DFT (r2SCAN) run on Sc₂Fe₃Sn in P6₃/mmc, no. 194 finished: resistivity times mean free path along worst axis = 54.6 ×10⁻¹⁶ Ω m²
r2SCAN+rVV10 run on hafnium tritelluride in Cmcm, no. 63 finished: resistivity times mean free path along worst axis = 349 ×10⁻¹⁶ Ω m²
DFT (r2SCAN) run on U₂Co₂Sn in P4/mbm, no. 127 finished: resistivity times mean free path along worst axis = 17.9 ×10⁻¹⁶ Ω m², spin polarisation of current = -44 %
DFT (r2SCAN) run on Sc₂Zn₂Ga in C2/m, no. 12 finished: resistivity times mean free path along worst axis = 19.5 ×10⁻¹⁶ Ω m², spin polarisation of current = 0.0 %
DFT (r2SCAN) run on AuGaAl in P4/nmm finished: resistivity times mean free path along worst axis = 13.2 ×10⁻¹⁶ Ω m²
DFT (r2SCAN) run on Ca₂Ir₅InB₂ in P4/mbm, no. 127 finished: resistivity times mean free path along worst axis = 21.2 ×10⁻¹⁶ Ω m²
DFT (r2SCAN) run on FeAuZn in P4/nmm, no. 129 finished: resistivity times mean free path along worst axis = 50.1 ×10⁻¹⁶ Ω m²
DFT (r2SCAN) run on ErRh4B4 in I41/acd finished: resistivity times mean free path along worst axis = 22.0 ×10⁻¹⁶ Ω m²
DFT (r2SCAN) run on Au₄Zn₃Ga in I4/mmm, no. 139 finished: resistivity times mean free path along worst axis = 12.8 ×10⁻¹⁶ Ω m²
DFT (r2SCAN) run on Y₂TaC₂ in C2/c, no. 15 finished: resistivity times mean free path along worst axis = 33.5 ×10⁻¹⁶ Ω m²
DFT (r2SCAN) run on TiNiPdPt in I4̄m2, no. 119 finished: resistivity times mean free path along worst axis = 15.4 ×10⁻¹⁶ Ω m², spin polarisation of current = 7 %
DFT (r2SCAN) run on Y₂Au₂Zn in P4/mbm, no. 127 finished: resistivity times mean free path along worst axis = 17.5 ×10⁻¹⁶ Ω m²
DFT (r2SCAN) run on Mg₈Ag₂Sn in Imm2, no. 44 finished: resistivity times mean free path along worst axis = 19.8 ×10⁻¹⁶ Ω m²
DFT (r2SCAN) run on Dy₁₂Re₅C₁₅ in P6̄2m, no. 189 finished: resistivity times mean free path along worst axis = 54.3 ×10⁻¹⁶ Ω m²
DFT (r2SCAN) run on Sc₂TiRh₃ in Cmmm, no. 65 finished: resistivity times mean free path along worst axis = 13.0 ×10⁻¹⁶ Ω m²
DFT (r2SCAN) run on Sc₅Ni₄Si₆ in Immm, no. 71 finished: resistivity times mean free path along worst axis = 79.7 ×10⁻¹⁶ Ω m²
DFT (r2SCAN) run on CrFe₄Ga in Imma, no. 74 finished: resistivity times mean free path along worst axis = 21.3 ×10⁻¹⁶ Ω m², spin polarisation of current = 54 %
DFT (r2SCAN) run on Sc₃Ni₂Ga₉ in Immm, no. 71 finished: resistivity times mean free path along worst axis = 39.5 ×10⁻¹⁶ Ω m²
DFT (r2SCAN) run on BaAg₅In in I4̄m2, no. 119 finished: resistivity times mean free path along worst axis = 21.7 ×10⁻¹⁶ Ω m²
DFT (r2SCAN) run on Ca2Rh4Sn3Sb in P-4m2 finished: resistivity times mean free path along worst axis = 37.9 ×10⁻¹⁶ Ω m²
DFT (r2SCAN) run on Sr3Au4In4 in Immm finished: resistivity times mean free path along worst axis = 27.4 ×10⁻¹⁶ Ω m²
DFT (r2SCAN) run on SrAg₂ in P6/mmm, no. 191 finished: resistivity times mean free path along worst axis = 23.7 ×10⁻¹⁶ Ω m²
DFT (r2SCAN) run on BaAg₂In₉ in P6/mmm, no. 191 finished: resistivity times mean free path along worst axis = 14.9 ×10⁻¹⁶ Ω m²
DFT (r2SCAN) run on TmNi4B in P6/mmm finished: resistivity times mean free path along worst axis = 23.9 ×10⁻¹⁶ Ω m²
DFT (r2SCAN) run on Ba3Zn4Al2 in C2/m finished: resistivity times mean free path along worst axis = 50.1 ×10⁻¹⁶ Ω m²
DFT (r2SCAN) run on anilite (Cu₇S₄) finished: resistivity times mean free path along worst axis = 93.7 ×10⁻¹⁶ Ω m²
DFT (r2SCAN) run on LaCuAuSn2 in P4/nmm finished: resistivity times mean free path along worst axis = 24.1 ×10⁻¹⁶ Ω m²
DFT (r2SCAN) run on Y₂NiCu in Amm2, no. 38 finished: resistivity times mean free path along worst axis = 25.2 ×10⁻¹⁶ Ω m²
DFT (r2SCAN) run on HfZrCuSi₄ in Cmcm, no. 63 finished: resistivity times mean free path along worst axis = 57.5 ×10⁻¹⁶ Ω m²
DFT (r2SCAN) run on La₂Re₃B₇ in Pcca, no. 54 finished: resistivity times mean free path along worst axis = 65.8 ×10⁻¹⁶ Ω m²
DFT (r2SCAN) run on beta-yttrium trialuminide in R3̄m, no. 166 finished: resistivity times mean free path along worst axis = 19.9 ×10⁻¹⁶ Ω m²
DFT (r2SCAN) run on Ag₇Au₃Al in P3m1, no. 156 finished: resistivity times mean free path along worst axis = 15.0 ×10⁻¹⁶ Ω m²